First-principles data

Crystal & Symmetry & Functional & Shear modulus G [GPa] & Modulus of elasticity [GPa] \\
\hline
hexagonal B₆Mg₂NaSc₂ & P6̄m2, no. 187 & r2SCAN & 55 & 138 \\
orthorhombic W$_{2}$NiB$_{2}$ & No. 71 & r2SCAN & 210 & 525 \\